Simulation summary

formula	symmetry	method	remark	mixing energy relative to CsAuC<sub>2</sub> and KAuC<sub>2</sub> in the P4/mmm structure [meV per atom]
CsK2Au3C6	C2/m	PBEsol+D3	doubtful: it includes the strain energy of another functional's geometry	14.06